Calculated properties

Crystal & System & Functional & Remark & net number of Ir atoms deposited per unit area per cycle at 100 °C [atoms/nm²] & net number of Ir atoms deposited per unit area per cycle at 200 °C [atoms/nm²] & net number of Ir atoms deposited per unit area per cycle at 300 °C [atoms/nm²] & net number of Ir atoms deposited per unit area per cycle at 400 °C [atoms/nm²] \\
\hline
Ir(CH2CHCHCH2)Cp/(CH3)3CNH2 thermal ALD process for Ir on Ir(111) & doses: 10 Pa for 2 s then 100 Pa for 10 s, with 5 s purges & a mean-field microkinetic model on optB88-vdW//rev-vdW-DF2 (worse than guessing on published processes) & this model missed its lab check; the model has no sink for the precursor's carbon, so any that stays limits growth; no growth of Ir, with solid C favoured; that may be false, as this functional puts deposition too far uphill & 0.00 & 0.00 & 0.00 & 0.00 \\